DFT results

When a Rh-for-Co substitution in AgCo4Hf (F-43m) (substituted fraction x = 1/16) is calculated with AM05 (remark: doubtful), the net spin moment of the cell is 18.5 μB.

We ran TASK on a Pb-for-Al substitution (site 2 of 6) in Al6BAs7 (R3m) (substituted fraction x = 1/24) (remark: doubtful: the moment doesn't fit the electron count, so bands are partly filled on this k-mesh) and found that its net spin moment of the cell is 0.597 μB and its largest spin moment on one atom is 0.077 μB.

When Zn substituting for B in Mg3BN3 (P4/mmm) (1 in 8) is calculated with SOGGA (remark: doubtful: a missing or small moment may come from starting with too little spin, or none), the net spin moment of the cell is 0.004 μB and the largest spin moment on one atom is 0.001 μB.

When N substituting for O in cubic CdO2 (Pa-3) (1 in 16) is calculated with AM05, the net spin moment of the cell is 1 μB and the largest spin moment on one atom is 0.329 μB.

We ran DFT-r2SCAN on a C-for-O substitution (site 8 of 8) in β-TaBiO4 (substituted fraction x = 1/16) and found that its net spin moment of the cell is 2 μB and its largest spin moment on one atom is 1.194 μB.

When a Fe-for-Sn substitution in orthorhombic SnSrO3 (Pnma) (substituted fraction x = 1/8) is calculated with r²SCAN+rVV10, the net spin moment of the cell is 4 μB and the largest spin moment on one atom is 3.321 μB.

We ran DFT-r2SCAN on a Pb-for-In substitution (site 3 of 4) in Al3In4P3As4 (Cm) (substituted fraction x = 1/12) (remark: doubtful) and found that its net spin moment of the cell is 0.333 μB and its largest spin moment on one atom is 0.055 μB.

We ran DFT-HSE06 on a Mn-for-Sc substitution (14-fold site) in Sc3Mg5 (Cmmm) (substituted fraction x = 1/12) (remark: doubtful) and found that its net spin moment of the cell is 3.82 μB.

We ran rVV10 on Ga substituting for Mg in Ca2MgO3 (P-3m1) (1 in 4) (remark: doubtful: the moment doesn't fit the electron count, so bands are partly filled on this k-mesh) and found that its net spin moment of the cell is 0.872 μB and its largest spin moment on one atom is 0.307 μB.

When a neutral vacant Cs site in GaCsSe2 (C2/c) (32-atom host supercell) is calculated with r²SCAN+D3(BJ) (remark: doubtful), the net spin moment of the cell is 0.467 μB and the largest spin moment on one atom is 0.032 μB.

When a neutral vacant Ti site in TiCa2O4 (Fddd) (28-atom host supercell) is calculated with DFT (LDA) (remark: doubtful: the run may have ended in a false, metastable or unconverged electronic or spin state), the net spin moment of the cell is 4 μB and the largest spin moment on one atom is 0.989 μB.

When a neutral vacant B site in YSrBS4 (P2_1/m) (28-atom host supercell) is calculated with DFT-r2SCAN, the net spin moment of the cell is 0.926 μB and the largest spin moment on one atom is 0.215 μB.

We ran DFT-r2SCAN on a neutral vacant Si site (next to 2 Ge and 2 Si) in GeSi2 (P2/m) (48-atom host supercell) (remark: doubtful: the moment doesn't fit the electron count, so bands are partly filled on this k-mesh) and found that its net spin moment of the cell is 0.667 μB and its largest spin moment on one atom is 0.231 μB.

We ran DFT (LDA) on a neutral vacant Na site in Al2NaKSi2 (P4mm) (48-atom host supercell) (remark: doubtful) and found that its net spin moment of the cell is 0.000 μB and its largest spin moment on one atom is 0.000 μB.

We ran DFT-r2SCAN on a neutral vacant B site in HgB2SnO6 (R-3) (40-atom host supercell) and found that its net spin moment of the cell is 3 μB and its largest spin moment on one atom is 0.836 μB.

When a neutral vacant Al site in a sheet of AlGaSe3 (60-atom host supercell) is calculated with DFT-r2SCAN, the net spin moment of the cell is 3 μB and the largest spin moment on one atom is 0.411 μB.